DFT results

CsCeCuS₃ (Cmcm, No. 63) by DFT-r2SCAN → atomic volume 27.1 Å3/atom
PaTc₂Si₂ (I4/mmm, No. 139) by DFT-r2SCAN (remark: the magnetic order is undecided) → maximum local magnetic moment 0.25 μB, magnetic polarization J 0.06 T, absolute DOS spin polarization at E_F 12 %, E(lowest non-FM order) − E(FM) 1.2 meV per magnetic atom
LaGaSiO (P4/nmm, No. 129) by DFT-PBEsol → E_form -1.62 eV per atom
SrCuScS₃ (Cmcm, No. 63) by r²SCAN, of the electrons alone → optical refractive index 2.614
TlBa₂BiS₄ (Cm, No. 8) by r²SCAN+rVV10 → decomposition energy (negative if stable) 0 meV atom⁻¹
Ca₂Pd₃PtAs₃ (Imm2, No. 44), temperature: 800 by PET-MAD → average coefficient of linear thermal expansion between 300 K and 800 K from MD simulations using a universal machine-learning potential 14.9 ppm/°C
S4N4 (I-4m2) by r²SCAN+D4 → net spin moment 0.00 μB per atom
TlCu₂S₂ (I4/mmm, No. 139) by r²SCAN+rVV10 → mass per unit volume 7.01 g/cc, decomposition energy (negative if stable) -19 meV atom⁻¹, crystal binding energy relative to isolated atoms 3.71 eV per atom, density of states at the Fermi level 0.50 per eV per atom
Li3PH2 (R3c) by DFT-r2SCAN → atomic volume 10.9 Å3/atom
SmCuZnAs2 (P3m1) by DFT-r2SCAN (remark: 4f moments left out) → net spin moment 0.00 μB per atom
Tl2BaF4 (I4/mmm) by DFT-r2SCAN → electronic part of the relative permittivity (ε_el) 3.21, minimum optical vibrational frequency 44 cm⁻¹, frequency of the highest phonon mode 322 cm⁻¹
BaHg2In6 (P4/mmm), wavelength: 633, thickness: 10 by DFT-PBEsol → minimum plasma frequency over polarization directions 4.42 eV, principal plasma energy ratio ħω_p,mid/ħω_p,max 1, R(633 nm) 82 %, LSPR quality factor −ε′/ε″ (λ = 633 nm) 1.32, perceptual lightness L* 92, a* 1